{"compound": "bare Co(0001)", "system": "reaction AlMe* → Al* + Me* (further dissociation; following AlMe3 → AlMe2* + Me* and then AlMe2* → AlMe* + Me*; the grafted Al is bonded to three Co of the surface), 0.84 nm² cell", "method": "r²SCAN+rVV10", "Bader charge of the reacting Co atom at the transition state [e]": -0.21, "Bader charge of the reacting Al atom at the transition state [e]": 1.16, "Bader charge of the reacting C atom at the transition state [e]": -0.49}
{"compound": "third transition state in the aqueous cleavage of the Ge-Ge bond of Ge(OH)3-GeH3 (a cluster model of germanium) by NH2O⁻", "system": "3 further explicit waters, etchant at 1 mol/L, associative path; at this point: H transfer", "method": "B3LYP-D4/C-PCM", "Ge-Ge distance (bond to the leaving group) [Å]": 4.265, "magnitude of the imaginary frequency [cm-1]": 1363}
{"compound": "bare GaN(10-10)", "system": "Ti atom (bonded to 4 Cl, and to 2 N of the surface) of intact adsorbed TiCl4, coverage 1.01 per nm²", "method": "r²SCAN on r²SCAN+rVV10 geometries", "remark": "partly dissociated, with a bond stretched by over 18%; less sure, as electrons probably drifted into a level that the hole pulls down", "Bader charge of Ti (with the core hole, counting its charge) [e]": 1.68, "adsorbate's gain of Bader electrons with the core hole (which overstates the charge transfer)": 0.89}
{"compound": "second transition state for cleavage of the Ge–O bond in the GeO₂ cluster model Ge(OGeH₃)(OH)₂-OGeH₃ by OH⁻ in water", "system": "3 further explicit waters, etchant at 1 mol/L, associative path; at this point: Ge-O breaks", "method": "B3LYP-D4/C-PCM", "Ge-O distance (bond to the leaving group) [Å]": 2.592, "magnitude of the imaginary frequency [cm-1]": 111}
{"compound": "alpha-quartz SiO2", "space_group": "P3221", "system": "Ge on Si's site next to interstitial Na, net spin 1 μB at charge 0 and 0 μB at charge -1, in a metastable form at charge -1", "method": "r2SCAN", "remark": "one charge is never the lowest (negative U)", "mass-weighted displacement ΔQ between the charge states (0/-1) [amu^½ Å]": 3.15, "largest displacement of an atom between the charge states (0/-1) [Å]": 0.32}
{"compound": "ordered Hf₀.₅Zr₀.₅O₂", "space_group": "Pc", "system": "W-H pair (W_Hf–Hᵢ), net spin 2 μB at charge +1 and 1 μB at charge 0, in a metastable form at charge +1", "method": "HSE06", "remark": "a lower electronic state was found; one vibration describes it poorly; the host also self-traps holes; from an extrapolated curve; such barriers missed their lab check, and real ones can be far lower", "Marcus capture barrier (hole capture at charge 0) [eV]": 0.10}
{"compound": "loss of one CH₃CH(CH₂)CH₃ ligand from adsorbed Al(CH₃CH(CH₂)CH₃)3 to give adsorbed Al(CH₃CH(CH₂)CH₃)2 and adsorbed CH₃CH(CH₂)CH₃ on Al/Ni-terminated NiAl(110) carrying 1.8 CH₂CHCH₂ per nm²", "system": "1.64 nm² cell", "method": "optB88-vdW//rev-vdW-DF2", "remark": "the same calculation in rev-vdW-DF2 missed its lab check on clean surfaces' barriers; the barrier may be too high, as the path starts above the reactants' lowest state; the saddle has no imaginary mode on a rigid slab; the layer rearranges into a higher form than its reference, and a lower one may exist", "activation barrier from the adsorbed reactant [eV]": 0.62}
{"compound": "interstitial H in amorphous In2O3 (in cells of 150 atoms)", "system": "charge -1, as a hydroxyl whose O is bonded to In at 2.17 Å, In at 2.24 Å, with the next O 1.56 Å from H", "method": "r2SCAN", "remark": "a learned potential made the glass; this method's wavenumbers just missed their lab check", "harmonic O-H stretch wavenumber [cm-1]": 2889, "O-H bond length [Å]": 1.003, "Bader charge of H [e]": 0.60}
{"compound": "Ge at the Ru(0001)/Si-terminated 3C-SiC(111) coincidence interface", "system": "one solute atom per 0.76 nm², matched at 4:3 surface cells, rotated by 30°, SiC strained by 1.4% and 1.4%", "method": "r2SCAN", "remark": "not checked against measurements; an idealized interface, with no sites tried inside the SiC", "free-surface segregation energy from a substitutional site in bulk Ru (negative if bound) (solute on the Ru fracture surface) [eV]": -1.67}
{"compound": "gas-phase oxidative addition Ru(PhEt) + PH3 → RuH(PhEt)(PH2)", "system": "PhEt: ethylbenzene", "method": "PW6B95-D3(BJ)//ωB97X-D3(BJ) (ωB97X-V for some structures)", "remark": "the same calculation in ωB97M-V missed its lab check on transition metals' reaction enthalpies", "reaction enthalpy at 298 K [kJ/mol]": -214.9}
{"compound": "amorphous-phase Ga₂O₃", "system": "O atom (bonded to 3 Ga; 3.61 Å from the defect) at an O vacancy with one H 2.5 Å away (charge -1; as H on metal; the missing O was bonded to 3 Ga; the metals nearest to the vacant site are Ga at 1.1 Å, Ga at 1.6 Å, Ga at 2.5 Å, Ga at 3.1 Å and Ga at 3.4 Å)", "method": "r2SCAN", "remark": "not checked against measurements; a learned potential made the glass; metals trap two of the electrons; without the cell's charged background, about 0.2 eV higher per unit of positive charge; with the core hole its sign may differ", "initial-state O 1s binding-energy shift (relative to its element's mean in the defect-free film) [eV]": -0.06, "initial-state O 1s binding-energy shift (relative to the same atom without the defect) [eV]": 0.11}
{"compound": "polar orthorhombic (Pca21) Hf₀.₅Zr₀.₅O₂ with Ba on 3.12% of the cation sites and compensating vacancies on 1.56% of the O sites", "system": "(001) film at -3% biaxial strain, one quasi-random Zr16Hf15BaO63 cell, uniform polarization reversal with oxygen crossing the cation planes, through Pbcm", "method": "LDA", "remark": "the same calculation in r2SCAN+rVV10 missed its lab check; real films switch at far lower fields", "intrinsic coercive field from the path's steepest slope (forward) [MV/cm]": 17.9, "intrinsic coercive field from the path's steepest slope (backward) [MV/cm]": 21.3}
{"compound": "rhombohedral LaAlO3", "space_group": "R-3c", "system": "Li on La's site", "method": "DD-RSH-CAM", "remark": "a further charge may be stable", "highest stable charge [e]": 0.00, "lowest stable charge [e]": -2}
{"compound": "YAG (YAG)", "space_group": "Ia3̄d", "system": "Re replacing Y", "method": "DD-RSH-CAM", "zero phonon line (electron capture at charge +2) [eV]": 4.79, "relaxation energy (electron capture at charge +2) [eV]": 1.97, "mean phonon energy (electron capture at charge +2) [meV]": 60, "lower bound on the Huang Rhys factor (electron capture at charge +2)": 33.0, "classical barrier to nonradiative capture (electron capture at charge +2) [eV]": 1.01, "emission peak if radiative (electron capture at charge +2) [eV]": 2.82}
{"compound": "Al₂O₃/In₀.₅Ga₀.₅As(001) with the substrate ending in a cation plane", "system": "O atom (bonded to 3 Al at 1.76 to 1.84 Å; 3.4 Å from the defect's centre; 2.3 Å into the amorphous Al2O3 from the interface) at a Ga dangling bond (backed by two As and one O) with added F (charge 0; 0.1 Å into the In0.5Ga0.5As from the interface) in a stack", "method": "PBEsol ΔSCF on HSE06 geometries", "remark": "atoms' shifts narrowly missed their lab check; one small model of the interface; the alloy is an ordered stand-in", "core-level O 1s binding-energy shift (relative to the mean line inside the amorphous Al2O3 without the defect) [eV]": -0.30, "initial-state part of the O 1s shift (relative to the mean line inside the amorphous Al2O3 without the defect) [eV]": -0.16, "final-state (screening) part of the O 1s shift (relative to the mean line inside the amorphous Al2O3 without the defect) [eV]": -0.14}
{"compound": "polar orthorhombic (Pca21) HfO2 with La on 6.25% of the cation sites and compensating vacancies on 1.56% of the O sites", "system": "(111) film at +2% biaxial strain, one quasi-random Hf30La2O63 cell, uniform polarization reversal through the tetragonal structure", "method": "r2SCAN", "remark": "not checked against measurements; the tetragonal structure is distorted", "switching barrier [meV per formula unit]": 54.1, "energy of the reversed state relative to the start, with the dopants left in place [meV per formula unit]": 37.6, "spontaneous polarization (half the charge switched along c) [μC/cm²]": 39.8}
{"compound": "gas-phase reaction TiI(OMe)3 → Ti(OMe)3 + I", "method": "ωB97M-V//PBE0-D3(BJ)", "remark": "unsure, as CCSD(T) disagrees", "Gibbs energy of reaction at 700 K and 1 bar [kJ/mol]": 144}
{"compound": "wurtzite-structure CdSe (P6₃mc) with an Br concentration of 1.1×10²¹ cm⁻³, i.e. 6.25% of the Se replaced", "system": "periodic array of neutral dopants, at the undoped r2SCAN+rVV10 lattice, no spin-orbit coupling", "method": "TASK on r²SCAN geometries", "remark": "not checked against measurements", "shift of the valence band edge on doping (aligned at the host's cores) [eV]": -0.047, "spectral weight kept by the valence band edge [%]": 87, "share of the valence band edge on Br [%]": 0.3, "shift of the conduction band edge on doping (aligned at the host's cores) [eV]": -0.153, "spectral weight kept by the conduction band edge [%]": 99, "share of the conduction band edge on Br [%]": 1.6}
{"compound": "TiN(100) clean surface", "system": "reaction CoCp(CO)2 → Co(C5H5)(CO)* + CO* (dissociative adsorption), 1.16 nm² cell", "method": "rev-vdW-DF2//r²SCAN+rVV10", "remark": "r2SCAN+rVV10 missed its lab check on barriers; its electronic state is in doubt", "activation barrier (from the adsorbed state) [eV]": 0.26, "overall barrier (largest rise from any state to a later one) [eV]": 0.26}
{"compound": "NH/CoAl(110) adsorption system (Al/Co-terminated, 6.6 Al(CH₃)/nm² preadsorbed)", "system": "0.91 nm² cell", "method": "rev-vdW-DF2", "remark": "an adsorbed state may be short-lived", "net Bader charge on the adsorbate [e]": -1.10, "work function change on adsorption [eV]": -0.17, "highest harmonic wavenumber of the adsorbate [cm-1]": 3417}
{"compound": "4H-silicon carbide", "system": "Si-O pair (Si_C–Oᵢ), in its lowest form at each charge", "method": "HSE06", "remark": "its two charges lie on unlike sites or axes; it may have changed its form; not checked against measurements", "transition level above the valence band top at +2% biaxial strain in the (001) plane (0/-2) [eV]": 2.760}
{"compound": "gaseous SeH(NH2)", "system": "name: amidohydridoselenium", "method": "binary-encounter-Bethe (BEB) theory on G0W0 levels//ωB97X-D3(BJ)", "remark": "not checked against measurements", "electron energy at the peak of the ionization cross section [eV]": 64}
{"compound": "beta-Si3N4", "space_group": "P63/m", "system": "C on Si's site next to Hf on Si's site, charge +1, spin 1/2, about C1 symmetry, nucleus: Si with 4 N at 1.70 to 1.77 Å, 3.28 Å from the atom with the most spin", "method": "PBEsol on HSE06 geometries", "net spin on the atom (in its Voronoi cell) [electrons]": 0.003}
{"compound": "amorphous In-Ga oxide (In:Ga = 1:5)", "system": "Ga atom (bonded to 4 O at 1.81 to 1.90 Å) (the lower in coupling of 2 such), defect-free, quenched sample 3", "method": "r²SCAN with semicore states", "remark": "such values missed their lab check; a learned potential made the glass", "quadrupole coupling C_Q of ⁷¹Ga [MHz]": -25.6}
{"compound": "a shorted capacitor of polar (Pca21) Hf0.5Zr0.5O2 (001) between N-ended TiN(111) electrodes", "system": "8 cation planes thick, ordered alloy, rock-salt TiN strained to fit the film, abrupt single-domain model, polarization counted from cubic fluorite, with 1/2 H added for each outermost cation at its top interface", "method": "PBEsol on r²SCAN+rVV10 geometries", "remark": "not checked against measurements; an electrode reconstructed; such voltages were far off in lab checks, mostly with the wrong sign", "built-in voltage (top electron barrier minus bottom, at zero displacement field) [V]": -0.32}
{"compound": "interstitial O₂ in low-density a-InGaZnO₄ (4.75 g/cm³)", "system": "at a site beside a void where it rests at charge 0 as a triplet O2 molecule, with O bonded to Zn at 2.42 Å, and O bonded to no metal", "method": "HISS", "remark": "a learned potential made the glass; not checked against measurements, and a related check on crystals missed; one site in one model", "effective correlation energy U [eV]": 0.29}
{"compound": "5-coordinated surface site of ScF₃ (100)", "system": "ligand transfer F* + HI → I* + HF, which hands I to a top Sc atom (originally bonded to 5 F), 1.62 nm² cell", "method": "HSE06-D3(BJ)//r²SCAN+rVV10", "remark": "r2SCAN+rVV10 missed its lab check on barriers; a barrierless path may exist; a higher saddle may lie on the way; a more strongly bound state lies off this path; the saddle covers only a later part of the step; the saddle may be that of another motion", "overall barrier (largest rise from any state to a later one, desorption included) [eV]": 0.80}
{"compound": "ruthenium", "space_group": "P6₃/mmc", "system": "randomly placed Ti atoms on Ru sites, 6.2 per 100 lattice sites, atoms at rest, averaged over directions", "method": "r²SCAN + Kubo-Greenwood on PBEsol geometries", "residual resistivity [μΩ cm]": 24.3, "residual resistivity per defect concentration [μΩ cm per % of sites]": 3.9}
{"compound": "Si-doped 2H-WSe₂ (P63/mmc) with 2.08% of Se sites substituted (6.7×10²⁰ cm⁻³)", "system": "bulk layered crystal, periodic array of neutral dopants, at the undoped r2SCAN+rVV10 lattice, no spin-orbit coupling", "method": "HSE06 on r²SCAN+rVV10 geometries", "remark": "not checked against measurements", "calculated mean energy of the impurity band in the gap (above the valence band edge) [eV]": 1.09, "calculated bottom of the impurity band in the gap (above the valence band edge) [eV]": 1.07, "calculated top of the impurity band in the gap (above the valence band edge) [eV]": 1.23, "filling of the impurity band in the gap [%]": 0.0, "share on Si of the impurity band in the gap [%]": 27, "share on Si's neighbors of the impurity band in the gap [%]": 24}
{"compound": "monoclinic zirconia", "space_group": "P2₁/c", "system": "Si-vacancy pair (Si_Zr–V_O), charge +1, spin 1/2, on the O site with 3 Zr at a mean 2.09 Å, about C1 symmetry, nucleus: O with 4 Zr at 2.12 to 2.34 Å, 2.12 Å from the atom with the most spin", "method": "r²SCAN on HSE06 geometries", "remark": "this charge is never the stable one", "quadrupole coupling eQVzz/h of ¹⁷O [MHz]": -0.71, "net spin on the atom (in its Voronoi cell) [electrons]": 0.013}
{"compound": "2H-tungsten diselenide", "space_group": "P6₃/mmc", "system": "Re-H pair (Re_W–Hᵢ), 2H polytype, at the measured lattice, charge 0, C2v symmetry, atom: the defect's H, with 2 W as neighbours", "method": "r2SCAN", "single-atom (Einstein) wavenumber (stiffest axis, with all other atoms held) [cm-1]": 1412, "single-atom (Einstein) wavenumber (middle axis, with all other atoms held) [cm-1]": 1297, "single-atom (Einstein) wavenumber (softest axis, with all other atoms held) [cm-1]": 868}
{"compound": "oxygen interstitial (O_i) in a-In-Ga-Zn-O with In:Ga:Zn = 4:1:1", "system": "at a site where it rests at charge 0 as a peroxide ion, with O bonded to In at 2.32 Å, In at 2.35 Å, Zn at 2.49 Å, and O bonded to In at 2.24 Å, In at 2.27 Å, In at 2.62 Å", "method": "HSE06", "remark": "a learned potential made the glass; not checked against measurements, and a related check on crystals missed; a single hole may be bound too weakly; one site in one model; includes a lasting rearrangement of the glass", "transition level below conduction band (-1/-2) [eV]": 1.16, "transition level above valence band (-1/-2) [eV]": 1.13}